Computed values

formula  space group  case  measured  theory  remark  result
NiPd4  -  (001)-oriented film, about 9 Å thick ({100} on the underlying cubic axes), with Pt for the outermost Pd  -  DFT-PBEsol  -  average DOS within approximately ±0.2 eV of the Fermi level 1.745 states/eV per atom; degree of spin polarisation around EF -27.44 %; largest on-site spin moment 0.888 μB
Al2Ga2NP3  P3m1, trigonal  (11-20) slab, 5.5 Å film  -  HSE12  -  VBM depth below vacuum 6.24 eV
FI2KSn  P21/m, monoclinic  ultrathin sheet, 1 layer  -  r2SCAN+D3(BJ)  -  E_vac − E_CBM 2.62 eV
IrTaZn2  F-43m, cubic  (110) slab, 13.1 Å film  -  rVV10  doubtful: it includes the strain energy of another functional's geometry  specific surface energy 1.76 J m-2
B2 RuTi  -  In substitutional on Ti (In_Ti), 1 in 16  -  r2SCAN+rVV10  -  average DOS within approximately ±0.4 eV of the Fermi level 0.225 states/eV per atom
GaIn4P5  I-4, tetragonal  (100) slab, 9.1 Å film  bulk Ga0.2In0.8P (alloy, F-43m): band gap = 1.54 eV (single crystal, 300 K, direct, absorption)  DFT-HSE06  -  theoretical E_gap 1.66 eV
Co2SiZn  Fm-3m, cubic  -  -  vdW-DF-cx  -  theoretical E_gap 0.00 eV
Ag2BeSnTe4  I-42m, tetragonal  -  -  PET-MAD-S 1.6 (machine-learned potential)  -  softest optical mode frequency at q = 0 (negative if unstable) 49.25 cm-1